Q: What does PBE+D3(BJ) give for ordered In0.5Ga0.5Se0.5Te0.5 [Cm] (-1.5% biaxial strain in the (100) plane)?
A: The average volume per atom is 28.9 Å3/atom.

Q: What does PET-MAD-S 1.6 (machine-learned potential) give for PtPdSi [F-43m] (-1.5% uniaxial strain along [001])?
A: The average volume per atom is 15.2 Å3/atom.

Task: estimate the PET-MAD-S 1.6 (machine-learned potential) result for Ge5Si [P3m1] (+1% biaxial strain in the (0001) plane).
Answer: strain energy 1.981 meV atom⁻¹ and half-trace of the in-plane stress tensor (compression negative) 1.416 GPa

Q: What does GGA-PBE give for Al2NP [P3m1]?
A: The C44 is 51.27 GPa.

Q: What does PET-OMat-S (machine-learned potential) give for CoAuAs2S2 [P21] (-1.5% biaxial strain in the (010) plane)?
A: The strain energy is 4.754 meV atom⁻¹ and the half-trace of the in-plane stress tensor (compression negative) is -2.997 GPa.

Q: What does HSE06@PBE give for ordered MoS0.25Se1.75 [Pm]?
A: The calculated energy band gap is 1.14 eV.

Q: What does r2SCAN meta-GGA give for Sr2AlNbO6 [P4/mmm] (+1.5% uniaxial strain along [100], other dimensions held) (remark: doubtful)?
A: The electron effective mass m* is 0.44 m0.

Q: What does GGA-PBE give for ordered Cd0.5Zn0.5Al2O4 [F-43m]?
A: The calculated E_g^dir is 3.273 eV.